ZnGa2SiAs4 (I-42m), (102) surface
functional: the study of adsorption in HSE06 (starting from r2SCAN's structures)
hybrid-DFT (HSE06) adsorption energy for *O: 0.49 eV
hybrid-DFT (HSE06) adsorption energy for *S: -0.10 eV
oxygen adsorption energy minus sulfur adsorption energy with the HSE06 hybrid functional: 0.59 eV